w-aluminum nitride, pair made of Ti replacing Al and interstitial H, charge +1, spin 1/2, about Cs symmetry, nucleus: Al with 4 N at 1.88 to 1.90 Å, 3.21 Å from the atom with the most spin; r²SCAN on HSE06 geometries (remark: this charge is never the stable one; the isotropic part lacks core polarization); ²⁷Al Fermi contact coupling A<sub>iso</sub>: 18.3 MHz; ²⁷Al dipolar hyperfine coupling b (A<sub>∥</sub> = a<sub>iso</sub> + 2b): 1.38 MHz